Relaxed structures from a DFT study of cyclo[C(CH2CH3)(SiI3)CHCHCHCH] adsorbed on Ni/Si-terminated NiSi(010) (axes b < a < c)

They can include metastable forms and reference structures, such as a clean host or a free molecule. Learned potentials proposed many of the starting structures, and made any amorphous part.

A slab (C7H9I3Ni60Si61), relaxed in rev-vdW-DF2 with the first 48 atoms held:
140
Lattice="15.2252 0 0 -4.7476 11.3801 0 0 0 27.5" pbc="T T F"
Ni 6.304 1.151 6
Ni 13.917 1.151 6
Ni 0.941 2.584 6
Ni 8.554 2.584 6
Si 3.21 2.788 6
Si 10.822 2.788 6
Si -1.292 3.429 6
Si 6.32 3.429 6
Ni 2.184 4.944 6
Ni 9.797 4.944 6
Ni 4.434 6.378 6
Ni 12.046 6.378 6
Si -0.91 6.582 6
Si 6.702 6.582 6
Si 2.2 7.222 6
Si 9.813 7.222 6
Ni -1.936 8.738 6
Ni 5.677 8.738 6
Ni 0.314 10.171 6
Ni 7.926 10.171 6
Si 2.582 10.375 6
Si 10.195 10.375 6
Si -1.92 11.015 6
Si 5.693 11.015 6
Si 4.785 0.365 7.682
Si 12.397 0.365 7.682
Si 0.283 1.005 7.682
Si 7.895 1.005 7.682
Ni 2.552 1.209 7.682
Ni 10.164 1.209 7.682
Ni 4.801 2.643 7.682
Ni 12.414 2.643 7.682
Si 0.665 4.158 7.682
Si 8.277 4.158 7.682
Si 3.775 4.798 7.682
Si 11.388 4.798 7.682
Ni -1.569 5.003 7.682
Ni 6.044 5.003 7.682
Ni 0.681 6.436 7.682
Ni 8.294 6.436 7.682
Si 4.157 7.952 7.682
Si 11.77 7.952 7.682
Si -0.345 8.592 7.682
Si 7.268 8.592 7.682
Ni 1.924 8.796 7.682
Ni 9.537 8.796 7.682
Ni -3.439 10.229 7.682
Ni 4.174 10.229 7.682
Ni 8.528 2.587 9.344
Si 10.784 2.814 9.31
Si -1.261 3.378 9.307
Ni 2.189 4.93 9.344
Si -0.95 6.622 9.313
Si 2.229 7.204 9.324
Si 2.538 10.388 9.333
Si 5.712 10.982 9.319
Ni 13.931 1.108 9.392
Ni 6.277 1.154 9.36
Ni 0.95 2.555 9.363
Si 3.211 2.783 9.36
Si 6.302 3.43 9.361
Ni 9.772 4.96 9.354
Ni 4.438 6.364 9.36
Ni 12.018 6.395 9.381
Si 6.7 6.568 9.357
Si 9.815 7.253 9.397
Ni -1.957 8.743 9.35
Ni 5.686 8.713 9.363
Ni 7.94 10.146 9.371
Ni 0.272 10.171 9.411
Si 10.203 10.341 9.369
Si -1.926 11.022 9.354
Ni 10.161 1.203 10.938
Ni 12.391 2.653 10.938
Ni -1.564 4.979 10.905
Ni 0.666 6.442 10.924
Si 12.348 0.381 11.002
Si 7.909 1.003 11.007
Si 0.642 4.183 10.99
Si 11.396 4.752 10.994
Ni 8.269 6.428 11.046
Si 4.136 7.973 11.024
Ni 1.915 8.768 10.981
Ni -3.418 10.246 11.04
Ni 4.158 10.244 10.956
Si 4.756 0.405 11.078
Si 0.306 0.975 11.096
Ni 2.558 1.201 11.065
Ni 4.774 2.674 11.065
Si 8.277 4.148 11.057
Si 3.771 4.827 11.066
Ni 6.053 4.979 11.066
Si 11.872 7.992 11.141
Si -0.397 8.535 11.085
Si 7.312 8.6 11.069
Ni 9.602 8.787 11.165
Ni 13.826 1.177 12.507
Ni 12.097 6.248 12.531
Ni 5.637 8.772 12.543
Ni 0.311 10.116 12.499
Ni 6.317 1.101 12.565
Ni 8.578 2.515 12.574
Ni 0.852 2.624 12.553
Si 3.084 2.924 12.631
Si -1.284 3.46 12.634
Ni 9.824 4.821 12.579
Ni 2.086 4.984 12.568
Ni 4.371 6.399 12.584
Si 9.921 7.045 12.588
Ni 7.874 10.21 12.567
Si 2.571 10.419 12.61
Si 10.856 2.765 12.674
Si 6.434 3.353 12.679
Si -0.855 6.505 12.657
Si 6.609 6.689 12.656
Si 2.233 7.239 12.663
Si -1.856 10.915 12.698
Si 5.726 11.052 12.66
Si 10.155 10.491 12.755
Ni -1.868 8.606 12.888
C -3.959 10.27 14.322
C -2.717 11.194 14.434
H 11.339 7.995 14.539
C -3.299 8.912 14.47
H 4.638 0.084 14.617
H 1.798 0.864 14.649
C -2.044 9.042 15.064
H 0.737 9.199 15.138
H 10.584 10.44 15.183
H -1.509 8.209 15.524
C -1.821 10.48 15.474
C -0.379 11.009 15.594
C 0.669 9.955 15.938
H 1.661 10.421 16.039
H 4.412 0.467 16.313
H 0.446 9.434 16.879
Si -2.659 10.719 17.27
I 1.047 1.59 17.363
I 10.849 9.022 17.849
I -1.052 10.645 19.157

A slab (C7H9I3Ni60Si61), relaxed in rev-vdW-DF2 with the first 48 atoms held:
140
Lattice="15.2252 0 0 -4.7476 11.3801 0 0 0 27.5" pbc="T T F"
Ni 6.304 1.151 6
Ni 13.917 1.151 6
Ni 0.941 2.584 6
Ni 8.554 2.584 6
Si 3.21 2.788 6
Si 10.822 2.788 6
Si -1.292 3.429 6
Si 6.32 3.429 6
Ni 2.184 4.944 6
Ni 9.797 4.944 6
Ni 4.434 6.378 6
Ni 12.046 6.378 6
Si -0.91 6.582 6
Si 6.702 6.582 6
Si 2.2 7.222 6
Si 9.813 7.222 6
Ni -1.936 8.738 6
Ni 5.677 8.738 6
Ni 0.314 10.171 6
Ni 7.926 10.171 6
Si 2.582 10.375 6
Si 10.195 10.375 6
Si -1.92 11.015 6
Si 5.693 11.015 6
Si 4.785 0.365 7.682
Si 12.397 0.365 7.682
Si 0.283 1.005 7.682
Si 7.895 1.005 7.682
Ni 2.552 1.209 7.682
Ni 10.164 1.209 7.682
Ni 4.801 2.643 7.682
Ni 12.414 2.643 7.682
Si 0.665 4.158 7.682
Si 8.277 4.158 7.682
Si 3.775 4.798 7.682
Si 11.388 4.798 7.682
Ni -1.569 5.003 7.682
Ni 6.044 5.003 7.682
Ni 0.681 6.436 7.682
Ni 8.294 6.436 7.682
Si 4.157 7.952 7.682
Si 11.77 7.952 7.682
Si -0.345 8.592 7.682
Si 7.268 8.592 7.682
Ni 1.924 8.796 7.682
Ni 9.537 8.796 7.682
Ni -3.439 10.229 7.682
Ni 4.174 10.229 7.682
Si 10.793 2.802 9.324
Si -1.272 3.374 9.323
Ni 2.19 4.923 9.344
Si -0.946 6.609 9.321
Si 2.229 7.194 9.317
Ni 7.932 10.15 9.35
Si 2.545 10.402 9.309
Si 5.732 10.98 9.318
Ni 13.919 1.101 9.409
Ni 6.279 1.155 9.351
Ni 0.952 2.557 9.357
Ni 8.528 2.594 9.354
Si 3.215 2.772 9.361
Si 6.308 3.426 9.354
Ni 9.773 4.954 9.373
Ni 4.451 6.359 9.356
Ni 12.012 6.39 9.396
Si 6.732 6.587 9.396
Si 9.782 7.225 9.37
Ni -1.958 8.739 9.368
Ni 5.692 8.713 9.381
Ni 0.293 10.172 9.352
Si 10.204 10.367 9.355
Si -1.927 11.015 9.361
Ni 10.158 1.188 10.939
Ni -1.55 4.977 10.93
Ni 0.678 6.441 10.938
Ni 4.147 10.243 10.925
Si 7.898 0.995 11.008
Ni 12.388 2.611 10.972
Si 0.66 4.177 11.001
Si 11.414 4.739 11.001
Ni 6.039 4.974 11.044
Si 4.117 7.962 11
Si -0.309 8.573 11.008
Ni 1.944 8.788 10.952
Ni 9.549 8.818 11.039
Si 12.341 0.298 11.086
Si 4.816 0.37 11.069
Si 0.328 0.98 11.076
Ni 2.587 1.187 11.066
Ni 4.779 2.65 11.062
Si 8.274 4.193 11.065
Si 3.765 4.799 11.055
Si 11.737 7.982 11.092
Si 7.295 8.695 11.14
Ni -3.441 10.239 11.064
Ni 8.276 6.499 11.16
Ni 13.864 1.139 12.491
Ni 8.571 2.535 12.549
Ni 12.071 6.294 12.489
Ni 5.548 8.772 12.545
Ni 6.338 1.087 12.597
Ni 0.89 2.599 12.556
Si -1.253 3.416 12.599
Ni 9.828 4.897 12.552
Ni 2.112 4.964 12.572
Ni 4.314 6.391 12.577
Si -0.898 6.586 12.627
Si 6.522 6.667 12.592
Ni -1.89 8.655 12.557
Ni 0.383 10.094 12.566
Si -1.756 10.902 12.634
Si 10.817 2.825 12.652
Si 3.127 2.896 12.676
Si 6.418 3.348 12.669
Si 2.182 7.253 12.671
Si 2.643 10.413 12.673
Si 10.094 10.426 12.695
Si 5.623 11.057 12.672
Si 9.929 7.192 12.75
Ni 7.794 10.222 12.892
C 9.625 8.277 14.321
C 10.446 9.589 14.43
H 7.352 8.165 14.546
C 8.218 8.824 14.475
H 0.025 0.83 14.608
H -3.713 9.442 14.641
H 12.928 1.493 15.141
C 8.249 10.086 15.068
H 9.853 7.609 15.18
C 9.665 10.426 15.472
H 7.377 10.553 15.53
C 14.825 0.525 15.588
C 13.691 1.486 15.937
H 14.076 2.511 16.037
H 0.435 0.637 16.303
H 13.194 1.221 16.881
Si 9.979 9.611 17.268
I -2.918 8.753 17.351
I 8.428 7.764 17.854
I 9.785 11.208 19.154

A slab (C7H9I3Ni60Si61), relaxed in rev-vdW-DF2 with the first 48 atoms held:
140
Lattice="15.2252 0 0 -4.7476 11.3801 0 0 0 27.5" pbc="T T F"
Ni 6.304 1.151 6
Ni 13.917 1.151 6
Ni 0.941 2.584 6
Ni 8.554 2.584 6
Si 3.21 2.788 6
Si 10.822 2.788 6
Si -1.292 3.429 6
Si 6.32 3.429 6
Ni 2.184 4.944 6
Ni 9.797 4.944 6
Ni 4.434 6.378 6
Ni 12.046 6.378 6
Si -0.91 6.582 6
Si 6.702 6.582 6
Si 2.2 7.222 6
Si 9.813 7.222 6
Ni -1.936 8.738 6
Ni 5.677 8.738 6
Ni 0.314 10.171 6
Ni 7.926 10.171 6
Si 2.582 10.375 6
Si 10.195 10.375 6
Si -1.92 11.015 6
Si 5.693 11.015 6
Si 4.785 0.365 7.682
Si 12.397 0.365 7.682
Si 0.283 1.005 7.682
Si 7.895 1.005 7.682
Ni 2.552 1.209 7.682
Ni 10.164 1.209 7.682
Ni 4.801 2.643 7.682
Ni 12.414 2.643 7.682
Si 0.665 4.158 7.682
Si 8.277 4.158 7.682
Si 3.775 4.798 7.682
Si 11.388 4.798 7.682
Ni -1.569 5.003 7.682
Ni 6.044 5.003 7.682
Ni 0.681 6.436 7.682
Ni 8.294 6.436 7.682
Si 4.157 7.952 7.682
Si 11.77 7.952 7.682
Si -0.345 8.592 7.682
Si 7.268 8.592 7.682
Ni 1.924 8.796 7.682
Ni 9.537 8.796 7.682
Ni -3.439 10.229 7.682
Ni 4.174 10.229 7.682
Si 10.721 2.881 9.234
Si -1.196 3.311 9.227
Si -1.006 6.686 9.222
Si 2.312 7.146 9.239
Si 5.782 10.919 9.246
Si 2.492 10.465 9.254
Ni 13.945 1.052 9.386
Ni 6.233 1.189 9.386
Ni 0.982 2.512 9.392
Ni 8.475 2.623 9.366
Si 3.252 2.723 9.423
Si 6.248 3.469 9.422
Ni 2.231 4.879 9.353
Ni 9.728 4.987 9.377
Ni 4.487 6.321 9.387
Ni 11.969 6.41 9.352
Si 6.763 6.52 9.432
Si 9.747 7.277 9.438
Ni 5.73 8.665 9.391
Ni -1.997 8.778 9.362
Ni 7.964 10.108 9.372
Ni 0.235 10.224 9.402
Si 10.227 10.302 9.403
Si -1.985 11.065 9.417
Ni 10.173 1.196 10.72
Ni 12.389 2.636 10.721
Ni -1.558 4.994 10.664
Ni 0.685 6.457 10.705
Ni 1.95 8.792 10.764
Ni 4.157 10.251 10.779
Si 0.604 4.208 10.923
Si 11.426 4.733 10.938
Si -0.292 8.526 10.927
Si 12.335 0.349 11.003
Si 7.92 0.967 10.958
Si 4.108 7.987 10.964
Ni -3.47 10.22 11.132
Si 4.754 0.357 11.194
Si 0.234 1.01 11.17
Ni 2.525 1.157 11.239
Ni 4.727 2.654 11.231
Si 8.345 4.146 11.172
Si 3.736 4.845 11.161
Ni 6.054 4.944 11.219
Ni 8.266 6.455 11.236
Si 11.834 7.924 11.15
Si 7.307 8.709 11.193
Ni 9.597 8.755 11.272
Ni 12.318 6.098 12.534
Ni 5.463 8.934 12.543
Ni 0.436 9.953 12.525
Ni 6.423 0.937 12.595
Ni 13.629 1.379 12.558
Ni 8.785 2.338 12.559
Si 11.108 2.634 12.649
Ni 0.681 2.735 12.56
Si -1.449 3.732 12.583
Ni 9.995 4.7 12.622
Ni 1.879 5.165 12.564
Ni 4.21 6.505 12.606
Si 6.426 6.807 12.622
Ni -1.725 8.42 12.575
Si 2.757 10.264 12.631
Si 5.522 11.279 12.619
Si 2.89 3.019 12.673
Si 6.575 3.163 12.666
Si -0.573 6.381 12.652
Si 10.107 6.939 12.693
Si 2.102 7.478 12.665
Ni 7.713 10.345 12.784
Si 10.016 10.617 12.765
Si -1.829 10.716 12.762
H 14.372 1.438 14.408
C -4.273 10.472 14.465
C -2.713 10.566 14.502
H 10.725 9.397 14.63
H -2.31 9.55 14.744
I 7.633 9.18 15.213
H 13.134 0.704 15.435
C 14.169 1.084 15.453
C 2.34 0.07 15.655
C 10.443 11.322 15.706
H 3.36 0.341 15.932
H 13.454 3.015 16.086
H -0.011 2.834 16.233
C 1.239 0.438 16.327
C 14.255 2.31 16.357
Si 9.541 9.99 16.764
H 1.241 1.063 17.22
I 11.02 8.065 17.235
H 14.131 2.056 17.419
I 8.532 10.787 18.871

A slab (C7H9I3Ni60Si61), relaxed in rev-vdW-DF2 with the first 48 atoms held:
140
Lattice="15.2252 0 0 -4.7476 11.3801 0 0 0 27.5" pbc="T T F"
Ni 6.304 1.151 6
Ni 13.917 1.151 6
Ni 0.941 2.584 6
Ni 8.554 2.584 6
Si 3.21 2.788 6
Si 10.822 2.788 6
Si -1.292 3.429 6
Si 6.32 3.429 6
Ni 2.184 4.944 6
Ni 9.797 4.944 6
Ni 4.434 6.378 6
Ni 12.046 6.378 6
Si -0.91 6.582 6
Si 6.702 6.582 6
Si 2.2 7.222 6
Si 9.813 7.222 6
Ni -1.936 8.738 6
Ni 5.677 8.738 6
Ni 0.314 10.171 6
Ni 7.926 10.171 6
Si 2.582 10.375 6
Si 10.195 10.375 6
Si -1.92 11.015 6
Si 5.693 11.015 6
Si 4.785 0.365 7.682
Si 12.397 0.365 7.682
Si 0.283 1.005 7.682
Si 7.895 1.005 7.682
Ni 2.552 1.209 7.682
Ni 10.164 1.209 7.682
Ni 4.801 2.643 7.682
Ni 12.414 2.643 7.682
Si 0.665 4.158 7.682
Si 8.277 4.158 7.682
Si 3.775 4.798 7.682
Si 11.388 4.798 7.682
Ni -1.569 5.003 7.682
Ni 6.044 5.003 7.682
Ni 0.681 6.436 7.682
Ni 8.294 6.436 7.682
Si 4.157 7.952 7.682
Si 11.77 7.952 7.682
Si -0.345 8.592 7.682
Si 7.268 8.592 7.682
Ni 1.924 8.796 7.682
Ni 9.537 8.796 7.682
Ni -3.439 10.229 7.682
Ni 4.174 10.229 7.682
Si 10.693 2.904 9.195
Si -1.152 3.326 9.204
Si -1.027 6.698 9.228
Si 2.309 7.122 9.226
Si 2.438 10.474 9.214
Si 5.815 10.887 9.199
Ni 13.979 1.063 9.36
Ni 6.217 1.212 9.368
Ni 1.009 2.515 9.388
Ni 8.452 2.63 9.365
Si 3.282 2.72 9.436
Ni 2.248 4.862 9.385
Ni 9.72 4.991 9.365
Ni 4.487 6.3 9.397
Ni 11.95 6.438 9.416
Si 6.757 6.491 9.432
Si 9.744 7.269 9.412
Ni 5.724 8.635 9.373
Ni -2.024 8.78 9.398
Ni 7.982 10.086 9.393
Ni 0.198 10.213 9.407
Si 10.255 10.295 9.425
Si -2.016 11.061 9.434
Si 6.24 3.511 9.467
Ni 10.168 1.187 10.618
Ni 12.411 2.656 10.606
Ni 4.141 10.243 10.636
Ni -1.545 4.985 10.666
Ni 0.665 6.459 10.692
Ni 1.917 8.772 10.706
Si 12.318 0.415 10.896
Si 7.921 0.93 10.91
Si 0.605 4.204 10.941
Si 11.43 4.712 10.918
Si 4.091 7.986 10.929
Si -0.355 8.51 11.004
Si 4.888 0.39 11.189
Si 0.247 1.093 11.187
Ni 2.557 1.162 11.246
Si 8.377 4.135 11.188
Si 3.796 4.895 11.217
Ni 8.277 6.431 11.187
Si 7.22 8.598 11.176
Ni 9.534 8.728 11.205
Ni 4.758 2.678 11.263
Si 11.795 7.913 11.275
Ni -3.52 10.226 11.256
Ni 6.12 4.956 11.354
Ni 13.553 1.437 12.531
Ni 8.861 2.243 12.512
Ni 1.9 5.205 12.547
Ni 12.286 6.035 12.543
Ni 5.335 9.013 12.515
Ni 0.567 9.929 12.524
Si 11.209 2.513 12.575
Ni 0.651 2.777 12.628
Si -1.48 3.766 12.642
Ni 10.061 4.563 12.645
Si -0.604 6.385 12.614
Ni 4.305 6.584 12.633
Si 2.151 7.513 12.639
Si 2.92 10.171 12.622
Ni 7.599 10.36 12.562
Si -1.627 10.695 12.574
Si 9.807 10.655 12.595
Si 5.462 11.336 12.594
Ni 6.553 0.866 12.651
Si 2.879 3.058 12.653
Si 6.652 3.106 12.695
Si 9.997 6.838 12.758
Ni -1.761 8.442 12.774
Si 6.6 6.877 12.864
H 9.549 8.559 14.348
C 7.689 7.485 14.435
C 9.255 7.494 14.422
H 7.333 8.54 14.356
H 9.306 4.54 14.494
H 11.465 5.812 15.183
H 10.504 3.548 15.397
C 9.837 4.416 15.474
I -2.289 8.674 15.538
C 9.712 6.94 15.822
C 7.338 6.969 15.784
C 10.601 5.676 15.858
H 6.302 6.843 16.108
H 9.032 4.181 16.187
C 8.411 6.721 16.55
I 9.444 10.494 16.507
Si 10.685 8.363 16.676
H 11.01 5.545 16.876
H 8.381 6.349 17.576
I 11.152 7.874 19.052
